When an O atom (bonded to 2 Ga and 1 Zn; 2.89 Å from the defect) at an O vacancy holding two H (charge 0; as two H on metals; the missing O was bonded to 1 Ga and 2 Zn; nearest metals Zn at 1.5 Å, Zn at 2.7 Å, Zn at 2.8 Å, Zn at 3.5 Å and Ga at 3.5 Å) in amorphous InGaZnO4 is calculated with HSE06 on r2SCAN geometries (remark: such values missed their lab check; a learned potential made the glass; the structure isn't a minimum in HSE06; includes a lasting rearrangement of the glass), the ¹⁷O NMR quadrupolar coupling parameter C_Q is 5.11 MHz.